DFT results

compound  symmetry  system  functional  remark  result
HfZrO4 (HZO)  #7  Co-on-Hf substitution, polar orthorhombic phase, Hf and Zr in alternate (001) planes, charge -2, spin 3/2, about C1 symmetry, nucleus: O with 1 Hf at 2.09 Å, 2 Zr at 2.11 to 2.19 Å and 1 Co at 2.26 Å, 2.26 Å from the atom with the most spin  r2SCAN on HSE06 geometries  the sign means little, as η is near 1  quadrupole coupling eQVzz/h of ¹⁷O 0.82 MHz
monoclinic hafnium oxide  #14  Ba–S defect pair (Ba_{Hf}–S_{O}), C1-symmetric defect at the 3-fold O site, q = +2  r2SCAN meta-GGA  -  mean distance from S to 2 O neighbours (for the defect's S) 1.643 Å; net spin moment 0 μB
amorphous In-Ga-Zn oxide (In:Ga:Zn = 1:1:2)  -  nearest metal to an H on metal at an O vacancy holding two H (charge +2)  LAK ΔSCF on r2SCAN geometries  not checked against measurements; a learned potential made the glass; without the cell's charged background, about 0.2 eV higher per unit of positive charge; some sites include a lasting rearrangement of the glass  core-level Zn 2p binding-energy shift (relative to its element's mean in the defect-free film, mean over 6 sites where that is Zn) 0.37 eV; core-level Zn 2p binding-energy shift (relative to its element's mean in the defect-free film, lowest of 6 sites where that is Zn) -0.04 eV; core-level Zn 2p binding-energy shift (relative to its element's mean in the defect-free film, highest of 6 sites where that is Zn) 0.57 eV
slab model of the monoclinic Hf0.5Zr0.5O2 (-111) surface (P21/c, free-standing, 6 cation layers)  -  alternating Hf/Zr cation planes, unpassivated, 1 Ca_Hf + 1 V_O per 44 Å² surface cell, dopants in the top cation layer  LDA on r2SCAN+rVV10 geometries  the same calculation in r2SCAN+rVV10 missed its lab check  segregation energy from the film's middle (negative if favorable) -2.144 eV per Ca
hexagonal SiC (silicon carbide)  #186  substitutional Mg on the Si site at the Si-core 30° Shockley partial in the basal plane, 4H polytype, Burgers vector 1/3⟨1-100⟩, line along ⟨11-20⟩, glide plane (0001), core structure: glide set, with its core atoms paired along the line, one defect per 12.3 Å of line  HSE06 on r2SCAN geometries  the same calculation in r2SCAN missed its lab check in Si  binding energy to the dislocation (positive if they attract, Fermi level 0.72 eV above the valence band) 2.85 eV; binding energy to the dislocation (positive if they attract, Fermi level 2.96 eV above the valence band) 0.77 eV
hexagonal AlTi2N  #194  vacancy-assisted Os migration, occupying the Al lattice site, associated with a missing Al atom  PBEsol on r2SCAN geometries  the same calculation in r2SCAN missed its lab check; diffusion in real samples may be far faster  activation energy of diffusion with equilibrium vacancies (against bulk Al) 4.17 eV
cubic AlGa3P4  #215  Pb-on-Ga substitution, chemically ordered alloy  DD-RSH-CAM  spin-orbit coupling matters here, and is left out; this method missed its lab check  transition level above valence band (+1/0) 1.82 eV; transition level below conduction band (+1/0) 0.56 eV; transition level above valence band (0/-1) 2.13 eV; transition level below conduction band (0/-1) 0.24 eV
In substituting for Al at the Σ5 (310)[001] symmetric tilt grain boundary in θ-CuAl2  -  one solute atom per 0.91 nm²  RPBE  not checked against measurements  Rice-Wang change in the work of separation per solute atom (negative if embrittling) (solute at its most stable site on either fracture surface) -0.63 eV
aqueous cleavage of the Ga-N bond of GaCl2(H2O)-NHGa(OH)2(H2O) (a cluster model of GaN) by H2O2 (keeping its O-O bond)  -  explicit solvation by 3 further H2O, 1 mol dm⁻³ etchant, mechanism in which the metal first coordinates the new ligand  ωB97M-V/SMD//B3LYP-D4  this method missed its lab check; includes the metal's uptake of water; the metal may hold too few waters; forms with a further bridge, which can be much lower, were left out  electronic energy of the reactant complex relative to the separated reactants -62.6 kJ/mol; electronic energy of the first transition state relative to the separated reactants (Ga-O forms and H transfer) -41.7 kJ/mol; electronic energy of the intermediate relative to the separated reactants (with the bond whole and a new group other than water on the metal) -62.4 kJ/mol; electronic energy of the second transition state relative to the separated reactants (Ga-N breaks) -4.7 kJ/mol; electronic energy of the product complex relative to the separated reactants -76.4 kJ/mol
gas-phase reaction Pt(acac)2 + BCl3 → Pt(acac)Cl + BCl2OC(CH3)(CHC(CH3)(O))  -  acac: acetylacetonate  PBE0-D3(BJ)//ωB97X-D3(BJ)  not checked against measurements  transition-state enthalpy at 298 K (relative to the separated reactants, singlet path, step 2 of 2) -2.4 kJ/mol
zinc-blende aluminum arsenide  -  C–vacancy defect pair (C_{As}–V_{As}), charge +2, Cs symmetry, local vibrational mode: the 3rd highest of 8, mainly a stretch of Al-C  r2SCAN meta-GGA  the structure may be metastable in r2SCAN  share of the mode's kinetic energy (on the defect's C) 0.81; share of the mode's kinetic energy (on an Al 2.04 Å from the defect's C) 0.12; share of the mode's kinetic energy (on an Al 1.95 Å from the defect's C) 0.03; share of the mode's kinetic energy (on an Al 2.03 Å from the defect's C, the higher in share of 2 such) 0.02; share of the mode's kinetic energy (on an Al 2.03 Å from the defect's C, the lower in share of 2 such) 0.02; angle of the motion from a ⟨111⟩ direction (for the defect's C) 6 degrees
indium gallium oxide (amorphous, 3 In per 1 Ga)  -  In atom (neighbours O at 2.09, 2.09, 2.15, 2.17 and 2.19 Å; H at 1.92 Å; nearest metal In at 3.02 Å; 1.92 Å from the defect) at interstitial H (charge -1; as H on metal; nearest metals In at 1.9 Å, In at 1.9 Å, In at 2.4 Å, In at 3.1 Å and In at 3.2 Å)  LAK on r2SCAN geometries  such values missed their lab check, which had only other elements; a learned potential made the glass; usually not the lowest form at this charge  quadrupole coupling C_Q of ¹¹⁵In -141 MHz; field-gradient asymmetry η 0.54